DFT results

1. TiO2-terminated cubic perovskite-type SrTiO3(001) covered by Au(111): r²SCAN+rVV10 with HSE06 band edges n-type SBH 0.810 eV